{"formula": "Nb-Pt-Au compound NbPtAu", "sg": "No. 63", "case": "(001) surface, t_film = 9.2 Å", "xc": "LDA", "mean density of states in a window of roughly ±0.2 eV centred on EF [states/eV per atom]": 0.898}
{"formula": "barium strontium palladium phosphide (BaSrPd₂P₂)", "sg": "No. 164", "xc": "r2SCAN", "lattice parameter along the a axis [Å]": 4.171, "c-axis lattice parameter [Å]": 9.243}